Computed values

Formula  Space group  System  Method  Remark  ¹⁷⁷Hf HFC principal value A_ii (lowest in magnitude) [MHz]  ¹⁷⁷Hf HFC principal value A_ii (second largest in magnitude) [MHz]  Hafnium-177 hyperfine interaction tensor eigenvalue farthest from zero [MHz]
ZrHfO4  #7  defect pair of a substitutional La impurity at the Zr site and a substitutional La impurity at the Zr site, polar orthorhombic phase, Hf and Zr in alternate (001) planes, charge -1, spin 1/2, about C1 symmetry, nucleus: Hf with 7 O at 2.00 to 2.36 Å, 2.08 Å from the atom with the most spin  HSE06  this charge is never the stable one; the isotropic part lacks core polarization  -22.0  -22.5  -25.2
monoclinic HfO2  P21/c  Sr on Hf's site next to interstitial H, charge 0, spin 1/2, about C1 symmetry, nucleus: Hf with 7 O at 2.02 to 2.44 Å, 2.03 Å from the atom with the most spin  HSE06  this charge is never the stable one; the isotropic part lacks core polarization  -22.9  -23.8  -26.1
low quartz (SiO2)  -  defect pair of a substitutional Hf impurity at the Si site and the Cu interstitial, charge +2, spin 1/2, about C1 symmetry, nucleus: Hf with 4 O at 1.88 to 2.02 Å, part of the defect, 2.97 Å from the atom with the most spin  HSE06  hardly checked against measurements for such a metal; the isotropic part lacks core polarization  -5.91  -7.01  -7.27